Within DD-r2SCANH, tetragonal Al₂GaPAs₂ (I4̄m2) (+1% strain applied along the [001] axis) is found to have a computed direct band gap of 2.337 eV. monoclinic BaSbAuTe₃ (P2₁/m) was studied in PET-OMAD-S (machine-learned potential), where its min. optical phonon freq. at Γ (imag. as negative) equals 23.94 cm-1. rhombohedral MgTe (R3̄m) (+1% (0001) biaxial strain) was studied in r2SCAN+D3(BJ), where its min. optical phonon freq. at Γ (imag. as negative) equals 62.82 cm-1. Within r2SCAN+SOC, inverse perovskite InSc₃N (ε = -3.6% along [110], all other strain components zero) is found to have a density of states within about 0.2 eV of the Fermi energy of 0.452 states/eV per atom, a ΔE vs. the undeformed cell of 17.96 meV/atom and a stress along the uniaxial loading direction (positive for tension) of -9.480 GPa.